DFT results

silicon replacing aluminum at a Σ9 (221)/[11̄0] symmetrical tilt grain boundary in NiAl with the CsCl structure, boundary loaded with 1.35 solute atoms per nm² | r²SCAN + Landauer transport (remark: this method missed its lab check on pure metals' clean boundaries; a lower structure may exist; may not be converged) | specific resistance added to the clean boundary's: -0.050 fΩ m² | specific resistance: 1.06 fΩ m² | mean electron reflection probability: 52.9 % | Landauer conductance per area: 0.4991 ×10¹⁵ S/m²
Σ75 (3 4̄ 0)/(2 1̄1 10) asymmetric GB (52.2°) of CsCl-type RuAl with Al occupying Ru sites, energetically preferred among the arrangements tried, N_antisite/A = 5.99 nm⁻² | LAK + Landauer transport (remark: the same calculation in r2SCAN missed its lab check on pure metals' clean boundaries; includes any change in the boundary's own structure; a lower structure may exist; may depend on the cell's size) | specific resistance added to the clean boundary's: 1.39 fΩ m²